First-principles data

* β-Si3N4(10-10) with 4.5 NH2 and 4.5 NH per nm², band of the wag of NH2 bonded to Si (mixed with the bend of NH bonded to Hf and Si; motion of the slab's own bonds; the lower in wavenumber of 2 such; one mode per cell) at the reacting site after the step N-H* + HfCl4 → N-HfCl3* + HCl, 1.3 nm² cell: DFT-PBEsol (remark: such values missed their lab check in r2SCAN+rVV10; the product may have lower forms) harmonic wavenumber 738 cm⁻¹
* clean Si(100)-p(2×2) with buckled dimers, band of the skeletal bend at N bonded to two C, Hf and Si (mixed with the skeletal bend at Si bonded to N and three Si; Hf-N stretch of N bonded to two C, Hf and Si; one mode per cell) at the reacting site after the step HfCp(NMe2)3 → Hf(C5H5)(NMe2)2* + NMe2*, simulation cell of 1.2 nm²: r²SCAN+rVV10 (remark: the product may have lower forms) harmonic wavenumber 492 cm⁻¹, harmonic wavenumber after deuteration (H → D) 453 cm⁻¹
* a-SiO2 surface at a coverage of 4.1 OH/nm², band of the C-C stretch of CH3 bonded to C (mixed with the C-C stretch of CH2 bonded to C and Si; one mode per cell) at the reacting site after the step O-H* + O-Si(nPr)Cl2* → (O)2Si(nPr)Cl* + HCl (earlier: Si(nPr)Cl3 binds at O-H and loses Cl as HCl), simulation cell of 1.5 nm²: DFT-PBEsol (remark: such values missed their lab check in r2SCAN+rVV10; one small patch, and a learned potential made the glass; the product may have lower forms) harmonic wavenumber 1034 cm⁻¹
* GaN, (P_N + v_N) complex, charge 0, Cs symmetry, local vibrational mode: the highest of 3, mainly a stretch of Ga-P, in a phonon gap: PBEsol at r²SCAN's lattice (remark: its lab check passed, but had no case like this) harmonic wavenumber 453 cm⁻¹
* pristine Ru(0001), band of the antisymmetric N-C stretch of CH3 bonded to N (the highest in wavenumber of 3 such; one mode per cell) at the reacting site after the step Ti(NMe2)4 → Ti(NMe2)3* + NMe2*, simulation cell of 1.0 nm²: rev-vdW-DF2 (remark: such values missed their lab check in r2SCAN+rVV10; the product may have lower forms) harmonic wavenumber 1144 cm⁻¹
* HfO2 in Pca2_1, (La_Hf + N_O) complex, charge +2, at a 3-fold site of O, C1 symmetry, local vibrational mode: the only one, mainly a stretch of O-N: HSE06 at r²SCAN's lattice (remark: its lab check passed, but had no case like this) harmonic wavenumber 996 cm⁻¹
* amorphous InGaZnO4 with 6.9 OH per nm², band of the Ga-O stretch of O bonded to Ga and Si (mixed with the antisymmetric Si-Cl stretch of Cl bonded to Si; Si-Cl stretch of Cl bonded to Si; one mode per cell) at the reacting site after the step O-H* + Si2Cl6 → O-Si(SiCl3)Cl2* + HCl (SiCl3 = trichlorosilyl), 1.2 nm² cell: rev-vdW-DF2 (remark: such values missed their lab check in r2SCAN+rVV10; one small patch, and a learned potential made the glass; the product may have lower forms) harmonic wavenumber 560 cm⁻¹
* pristine Mo(110), band of the C-N stretch of NH bonded to C and two Mo (mixed with the bend of CH bonded to two C and two Mo; one mode per cell) at the reacting site after the step aniline → NHPh* + H* (aniline dissociates at a bond to H), simulation cell of 1.1 nm²: r²SCAN+rVV10 (remark: such values missed their lab check in r2SCAN+rVV10; the product may have lower forms) harmonic wavenumber 1203 cm⁻¹
* 2H-WS2 in P63/mmc, Mo on W's site next to interstitial H, 2H polytype, at the measured lattice, charge 0, Cs symmetry, local vibrational mode: the highest of 4, mainly a stretch of S-H: DFT (r2SCAN) (remark: rough, as the stretch pulls hard on its neighbours) harmonic wavenumber 2026 cm⁻¹, harmonic vibrational frequency of the deuterated defect (H → D) 1450 cm⁻¹, harmonic frequency with ³⁴S substituted for ³²S at a site 1.40 Å from the defect's H 2025 cm⁻¹
* pristine Rh(111), band of the symmetric N-H stretch of NH2 bonded to N and Rh (one mode per cell) at the reacting site after the step N2H4 → NHNH2* + H* (N2H4 dissociates at a bond to H), simulation cell of 1.0 nm²: DFT-PBEsol (remark: such values missed their lab check in r2SCAN+rVV10; the product may have lower forms) harmonic wavenumber 3268 cm⁻¹